First-principles data

Calculations on In on Cd's site in Mg2Cd2TeSe3 in C2 with r²SCAN+rVV10, against HSE06's band edges yield a donor ionization energy ΔE_D from the conduction band edge of 0.39 eV, a depth of the defect's deepest level from the nearer band edge of 0.39 eV, a defect emission peak energy of 1.30 eV and a classical capture barrier of 0.61 eV.
With r²SCAN+rVV10, against HSE06's band edges, we obtain for substitutional antimony on the selenium site (SbSe) in Mg₄TeSe₂S in P4̄m2 a donor ionization energy ΔE_D from the conduction band edge of 2.36 eV, an acceptor ionization energy ΔE_A from the valence band edge of 1.12 eV, a depth of the defect's deepest level from the nearer band edge of 1.12 eV, a defect emission peak energy of 1.27 eV and a classical capture barrier of 0.85 eV.
With r²SCAN, against HSE06's band edges, we obtain for substitutional indium on the phosphorus site (InP) in tetragonal CdP₂ a donor ionization energy ΔE_D from the conduction band edge of 1.54 eV, an acceptor ionization energy ΔE_A from the valence band edge of 1.39 eV, a depth of the defect's deepest level from the nearer band edge of 0.75 eV, a defect emission peak energy of 1.24 eV and a classical capture barrier of 2.51 eV.
With r²SCAN+rVV10, against HSE06's band edges, we obtain for interstitial N in Mg3CdTe4 in P-43m a donor ionization energy ΔE_D from the conduction band edge of 2.00 eV, an acceptor ionization energy ΔE_A from the valence band edge of 1.50 eV and a depth of the defect's deepest level from the nearer band edge of 1.26 eV.
With r²SCAN, against HSE06's band edges, we obtain for substitutional nitrogen on the oxygen site (NO) in Ba₂Y₂O₅ in C2/m a donor ionization energy ΔE_D from the conduction band edge of 3.09 eV, an acceptor ionization energy ΔE_A from the valence band edge of 2.52 eV and a depth of the defect's deepest level from the nearer band edge of 1.83 eV.
Calculations on substitutional arsenic on the fluorine site (AsF) in C₆O₂F₄ in P2₁/c with r²SCAN+rVV10, against HSE06's band edges yield a donor ionization energy ΔE_D from the conduction band edge of 1.26 eV and a depth of the defect's deepest level from the nearer band edge of 1.26 eV.
Calculations on interstitial Co in Al4SnO7 in Pmn21 with r²SCAN, against HSE06's band edges yield a donor ionization energy ΔE_D from the conduction band edge of 1.33 eV, an acceptor ionization energy ΔE_A from the valence band edge of 4.52 eV and a depth of the defect's deepest level from the nearer band edge of 1.87 eV.
With r²SCAN, against HSE06's band edges, we obtain for the beryllium interstitial (Beᵢ) in Y₂HfO₅ in Cmcm a donor ionization energy ΔE_D from the conduction band edge of 0.70 eV, an acceptor ionization energy ΔE_A from the valence band edge of 5.46 eV and a depth of the defect's deepest level from the nearer band edge of 0.98 eV.
With r²SCAN, against HSE06's band edges, we obtain for the silver interstitial (Agᵢ) in Mg₂ZrO₄ in C2/m a donor ionization energy ΔE_D from the conduction band edge of 1.00 eV, an acceptor ionization energy ΔE_A from the valence band edge of 4.57 eV and a depth of the defect's deepest level from the nearer band edge of 1.43 eV.
Calculations on the iron interstitial (Feᵢ) in Zn₄Te₃Se in P4̄3m with r²SCAN+rVV10, against HSE06's band edges yield a donor ionization energy ΔE_D from the conduction band edge of 0.11 eV and a depth of the defect's deepest level from the nearer band edge of 0.35 eV.
Calculations on the hydrogen interstitial (Hᵢ) in InAlP₂ in P4̄m2 with r²SCAN, against HSE06's band edges yield a donor ionization energy ΔE_D from the conduction band edge of 1.01 eV, a depth of the defect's deepest level from the nearer band edge of 1.01 eV, an acceptor ionization energy ΔE_A from the valence band edge of 1.26 eV and an E_f(H_i⁺, E_F = E_VBM) of 0.82 eV.
Calculations on the nickel interstitial (Niᵢ) in Cd₂SnGeAs₄ in I4̄ with r²SCAN+rVV10, against HSE06's band edges yield a donor ionization energy ΔE_D from the conduction band edge of 0.34 eV and a depth of the defect's deepest level from the nearer band edge of 0.06 eV.
Calculations on the nickel interstitial (Niᵢ) in rhombohedral BiAlO₃ in R3c with r²SCAN, against HSE06's band edges yield a donor ionization energy ΔE_D from the conduction band edge of 0.04 eV and a depth of the defect's deepest level from the nearer band edge of 1.47 eV.
Calculations on the hydrogen interstitial (Hᵢ) in Ba₃Si₂As₄ in C2/c with r²SCAN, against HSE06's band edges yield a donor ionization energy ΔE_D from the conduction band edge of 0.52 eV, a depth of the defect's deepest level from the nearer band edge of 0.52 eV, an acceptor ionization energy ΔE_A from the valence band edge of 0.83 eV and an E_f(H_i⁺, E_F = E_VBM) of 0.43 eV.
Calculations on substitutional zinc on the silver site (ZnAg) in Ca₂AgTaO₆ in P2₁/m with r²SCAN, against HSE06's band edges yield a donor ionization energy ΔE_D from the conduction band edge of 0.74 eV, an acceptor ionization energy ΔE_A from the valence band edge of 1.07 eV and a depth of the defect's deepest level from the nearer band edge of 0.74 eV.
With a hydrogen-like model (on r²SCAN's band mass), we obtain for interstitial Zn in Mg2GaSbN4 in Pmn21 (remark: a hydrogen-like estimate) a donor ionization energy ΔE_D from the conduction band edge of 0.03 eV and a depth of the defect's deepest level from the nearer band edge of 0.14 eV.
Calculations on the sulfur interstitial (Sᵢ) in Bi₁₄MoO₂₄ in P1 with r²SCAN, against HSE06's band edges yield a donor ionization energy ΔE_D from the conduction band edge of 1.96 eV, an acceptor ionization energy ΔE_A from the valence band edge of 1.84 eV and a depth of the defect's deepest level from the nearer band edge of 1.84 eV.
Calculations on Bi on Ti's site in ZnTiN2 in Pna21 with r²SCAN, against HSE06's band edges yield a donor ionization energy ΔE_D from the conduction band edge of 1.62 eV, an acceptor ionization energy ΔE_A from the valence band edge of 2.05 eV and a depth of the defect's deepest level from the nearer band edge of 1.62 eV.
With a hydrogen-like model (on r²SCAN+rVV10's band mass), we obtain for substitutional lanthanum on the strontium site (LaSr) in Sr₄Bi₂O in I4mm (remark: a hydrogen-like estimate) a donor ionization energy ΔE_D from the conduction band edge of 0.01 eV and a depth of the defect's deepest level from the nearer band edge of 0.01 eV.
With r²SCAN, against HSE06's band edges, we obtain for interstitial Na in Ca3Al3SbSi2O14 in P321 a donor ionization energy ΔE_D from the conduction band edge of 1.26 eV and a depth of the defect's deepest level from the nearer band edge of 1.26 eV.
With a hydrogen-like model (on r²SCAN+rVV10's band mass), we obtain for P on Sn's site in Sn3O4 in P21/c (remark: a hydrogen-like estimate) a donor ionization energy ΔE_D from the conduction band edge of 0.06 eV and a depth of the defect's deepest level from the nearer band edge of 0.06 eV.
Calculations on substitutional manganese on the scandium site (MnSc) in Sc₂Ti₂O₇ in C2/m with r²SCAN, against HSE06's band edges yield a donor ionization energy ΔE_D from the conduction band edge of 2.99 eV, an acceptor ionization energy ΔE_A from the valence band edge of 3.05 eV and a depth of the defect's deepest level from the nearer band edge of 2.44 eV.
With r²SCAN, against HSE06's band edges, we obtain for the fluorine interstitial (Fᵢ) in hexagonal La₂O₃ in P3̄m1 a donor ionization energy ΔE_D from the conduction band edge of 3.97 eV, an acceptor ionization energy ΔE_A from the valence band edge of 1.32 eV and a depth of the defect's deepest level from the nearer band edge of 1.32 eV.
Calculations on the lithium interstitial (Liᵢ) in MgBeSn₂As₄ in I4̄ with a hydrogen-like model (on r²SCAN+rVV10's band mass) (remark: a hydrogen-like estimate) yield a donor ionization energy ΔE_D from the conduction band edge of 0.01 eV and a depth of the defect's deepest level from the nearer band edge of 0.01 eV.